Computed values

With rev-vdW-DF2//r2SCAN+rVV10, we obtain for the reaction Ru(tmm)(CO)3 → Ru(tmm)(CO)2* + CO* (Ru(tmm)(CO)3 = tricarbonyl(trimethylenemethane)ruthenium) at a full inhibitor layer of pentanenitrile (bound by BuCN → C5H8N* + ½ H2; 2.5 per nm²), less one molecule per cell, on clean Ru(0001) (1.57 nm² of surface per supercell) (remark: not checked against measurements; the inhibitors move aside, over an unknown barrier) a reaction energy to the adsorbed products, relative to the separated reactants of -2.77 eV. With rev-vdW-DF2, we obtain for the decomposition of adsorbed BHOCH(CH<sub>2</sub>N(CH<sub>3</sub>)<sub>2</sub>)(CH<sub>3</sub>) to adsorbed 1-dimethylamino-2-propoxide and adsorbed BH on Ni(111) (dmap: 1-dimethylamino-2-propoxide) (remark: not checked against measurements) a reaction energy with each species adsorbed separately of 0.60 eV. With r2SCAN+rVV10//rev-vdW-DF2, we obtain for the reaction SiBr2I* → SiBrI* + Br* on Si-terminated C54-TiSi2(111) (remark: not checked against measurements) a reaction energy with each species adsorbed separately of -0.06 eV. With HSE06-D3(BJ)//r2SCAN+rVV10, we obtain for the reaction O-H* + Hf(NMe2)4 → O-Hf(NMe2)3* + HNMe2 (Hf(NMe2)4 = tetrakis(dimethylamido)hafnium) at a full inhibitor layer of 2,2,6,6-tetramethyl-3,5-heptanedione (enol) (bound by Hthd + OH* → C11H19O2* + H2O; 1.4 per nm²) on amorphous SiO<sub>2</sub> surface bearing 4.1 OH groups per nm² (1.45 nm² of surface per supercell) (remark: not checked against measurements; one patch of a glass that a learned potential made; the reference layer relaxed to a lower form; the slab has a lower form) a reaction energy to the adsorbed products, relative to the separated reactants of -0.50 eV and an overall reaction energy, separated reactants to separated products of -0.62 eV. With optB88-vdW//r2SCAN+rVV10, we obtain for the reaction O-H* + Hf(MeCp)2Me(OMe) → O-Hf(MeCp)2(OMe)* + CH4 (Hf(MeCp)2Me(OMe) = methoxo(methyl)bis(methylcyclopentadienyl)hafnium) at a full inhibitor layer of (dimethylamino)trimethylsilane (bound by SiMe3(NMe2) + H* → SiC3H9* + C2H7N; 2.5 per nm²) on amorphous HfO2 with 6.7 OH per nm² (1.19 nm² cell) (remark: not checked against measurements; a surface atom is drawn up, over an unknown barrier; one patch of a glass that a learned potential made) a reaction energy to the adsorbed products, relative to the separated reactants of -0.74 eV and an overall reaction energy, separated reactants to separated products of -0.92 eV. Calculations on the dissociation step *Al(CH3)Cl2 → *AlCl2 + *CH3 on the (111) facet of Al3Sc terminated by both Al and Sc with optB88-vdW//rev-vdW-DF2 (remark: this method puts whole depositions too far uphill) yield a reaction energy with each species adsorbed separately of 0.25 eV. With RPBE//rev-vdW-DF2, we obtain for AlHI(a) → AlI(a) + H(a) on the Al-terminated (110) face of Al<sub>3</sub>Ti (remark: this method puts whole depositions too far uphill) a reaction energy with each species adsorbed separately of 0.10 eV. Calculations on SiCl<sub>3</sub>I(ads) → SiCl<sub>3</sub>(ads) + I(ads) on Ni-terminated δ-Ni<sub>2</sub>Si(100) (axes b < a < c) with RPBE//rev-vdW-DF2 (remark: not checked against measurements) yield a reaction energy with each species adsorbed separately of -1.48 eV. With RPBE//rev-vdW-DF2, we obtain for the reaction Co(tmeda)* → Co(CH3N(CH3)CH2CHN(CH3)CH3)* + H* on Si-terminated CoSi2(111) (tmeda: tetramethylethylenediamine) (remark: this method puts whole depositions too far uphill) a reaction energy with each species adsorbed separately of -0.02 eV. Calculations on the reaction SiH3CH2CHCH2* → CH2CHCH2* + SiH3* on Co/Si-terminated CoSi(100) with rev-vdW-DF2 (remark: not checked against measurements) yield a reaction energy with each species adsorbed separately of -0.19 eV. With RPBE//rev-vdW-DF2, we obtain for the reaction SiClN(CH<sub>3</sub>)<sub>2</sub>(a) → SiN(CH<sub>3</sub>)<sub>2</sub>(a) + Cl(a) on RhSi(011) in the MnP structure with Si termination (axes b < a < c) (remark: not checked against measurements) a reaction energy with each species adsorbed separately of 0.31 eV. Calculations on the reaction SiH3* → SiH* + H2(g) (elimination from an adsorbed fragment; the group's H leaves with one of its own H atoms) at the two atoms of one dimer (Ge-SiH3 and Ge-H) on otherwise H-terminated Ge(001)-(2×1) (slab model with a 2.56 nm² lateral cell) with ωB97M-V//r2SCAN+rVV10 (remark: not checked against measurements) yield a net reaction energy to the desorbed, separated products of 2.10 eV, a reaction energy, final state = products on the surface before desorption of 2.03 eV and a desorption energy of the gas-phase product of 0.06 eV. Calculations on the reaction Mo(CO)5* + H2 → Mo(CO)4(H2)* + CO on Cu2O(100) with 5.6 bridging OH per nm² (a model of copper's native oxide), carrying the product of Mo(CO)6 → Mo(CO)5* + CO (1.43 nm² cell) with r2SCAN+rVV10 (remark: not checked against measurements) yield a reaction energy to the adsorbed products, relative to the separated reactants of 0.73 eV, an overall reaction energy, separated reactants to separated products of 1.11 eV and an E<sub>des</sub> of the gaseous product of 0.38 eV. Calculations on the reaction TiBr4* + SiH3* → TiBr3* + SiH3Br* on Si-terminated TiSi(210) (axes b < c < a) with rev-vdW-DF2 (remark: this method puts whole depositions too far uphill) yield a reaction energy with each species adsorbed separately of -0.07 eV. Calculations on the reaction SiHCl3 → SiHCl2* + Cl* on bare Si0.5Ge0.5(100), with buckled dimers (p(2×2)) (1.22 nm² cell) with HSE06-D3(BJ)//r2SCAN+rVV10 (remark: not checked against measurements; one random arrangement of the alloy) yield a reaction energy to the adsorbed products, relative to the separated reactants of -2.32 eV. Calculations on NbCl<sub>5</sub>(a) → NbCl<sub>4</sub>(a) + Cl(a) on the Si-terminated (10-12) face of NbSi<sub>2</sub> with rev-vdW-DF2 (remark: this method puts whole depositions too far uphill) yield a reaction energy with each species adsorbed separately of -0.66 eV.